Simulation summary

SiCl₄ adsorbed on the α-cristobalite SiO₂ (101) surface (4.9 single silanols nm⁻²), molecular adsorption, coverage 0.61 nm⁻² | r2SCAN+rVV10 | deformation energy of the surface 0.00 eV | molecular deformation energy on adsorption 0.00 eV | interaction energy between the distorted adsorbate and distorted surface -0.42 eV | nonlocal correlation contribution to the adsorption energy (dispersion) -0.27 eV | ΔE_ZPE on adsorption 0.01 eV | largest harmonic wavenumber of the adsorbed species 611 cm⁻¹
WCl5 adsorbed on bare Si(100), with buckled dimers (p(2×2)), coverage 0.85 per nm², intact | r2SCAN+rVV10 (remark: at best metastable, as a reacted form is lower in r2SCAN+rVV10) | deformation energy of the surface 1.09 eV | molecular deformation energy on adsorption 2.14 eV | interaction energy between the distorted adsorbate and distorted surface -6.40 eV | nonlocal correlation contribution to the adsorption energy (dispersion) -0.55 eV | ΔE_ZPE on adsorption 0.02 eV | largest harmonic wavenumber of the adsorbed species 389 cm⁻¹
adsorbed SiH₂ on a fluorinated α-Al₂O₃ (0001) surface carrying 15.3 bridging F atoms per nm², molecular adsorption, coverage 0.73 nm⁻² | r2SCAN+rVV10 (remark: at best metastable, as a reacted form is lower in r2SCAN+rVV10) | deformation energy of the surface 0.03 eV | molecular deformation energy on adsorption 0.00 eV | interaction energy between the distorted adsorbate and distorted surface -0.35 eV | nonlocal correlation contribution to the adsorption energy (dispersion) -0.14 eV | ΔE_ZPE on adsorption 0.08 eV | largest harmonic wavenumber of the adsorbed species 2043 cm⁻¹
Hf(OtBu)4 adsorbed on amorphous HfO2 with 6.7 OH per nm², molecular adsorption, coverage 0.42 nm⁻² | r2SCAN+rVV10 (remark: one small patch, and a learned potential made the glass) | deformation energy of the surface 2.00 eV | molecular deformation energy on adsorption 2.38 eV | interaction energy between the distorted adsorbate and distorted surface -6.88 eV | nonlocal correlation contribution to the adsorption energy (dispersion) -1.33 eV